Q: What does a mean-field microkinetic model on optB88-vdW//rev-vdW-DF2 (worse than guessing on published processes) give for thermal ABC-type ALD of MoSi$_2$ (A = MoCl$_5$, B = SiCl$_4$, C = H$_2$) on Si-terminated tetragonal MoSi$_2$(112) (doses: 10 Pa for 2 s then 100 Pa for 10 s then 100 Pa for 10 s, with 5 s purges) (remark: this model missed its lab check; some by-products' volatility is assumed; saturation is unsure, as dense layers rebuild the surface; etching; that may be false, as this functional puts deposition too far uphill; the amount may depend on the film's assumed reach)?
A: The net growth per cycle (GPC) of Mo at 200 °C is -2.5 atoms/nm², the net growth per cycle (GPC) of Si at 200 °C is -5.0 atoms/nm², the net growth per cycle (GPC) of Mo at 300 °C is -5.0 atoms/nm², the net growth per cycle (GPC) of Si at 300 °C is -10 atoms/nm², the net growth per cycle (GPC) of Mo at 400 °C is -5.0 atoms/nm² and the net growth per cycle (GPC) of Si at 400 °C is -10 atoms/nm².

Task: estimate the a mean-field microkinetic model on r2SCAN+rVV10//rev-vdW-DF2 (worse than guessing on published processes) result for thermal ALD of Mo on Mo(110) using MoO$_2$I$_2$ and Al(CH$_3$)$_3$ (doses: 10 Pa for 2 s then 100 Pa for 10 s, with 5 s purges) (remark: this model missed its lab check; saturation is unsure, as dense layers rebuild the surface; no growth of Mo, with solid C favoured; that may be false, as this functional puts deposition too far uphill; not yet steady).
Answer: net growth per cycle (GPC) of Mo at 100 °C 0.00 atoms/nm²

Task: estimate the a mean-field microkinetic model on RPBE//rev-vdW-DF2 (worse than guessing on published processes) result for thermal ALD of Mo3Si on Si-terminated Mo3Si(110) from MoBr4, then SiH4, then H2 (doses: 10 Pa for 2 s then 100 Pa for 10 s then 100 Pa for 10 s, with 5 s purges) (remark: this model missed its lab check; growth from the precursor alone may be false; some by-products' volatility is assumed; self-limited growth, off the film's composition).
Answer: net growth per cycle (GPC) of Mo at 100 °C 2.4 atoms/nm² and net growth per cycle (GPC) of Si at 100 °C 4.9 atoms/nm²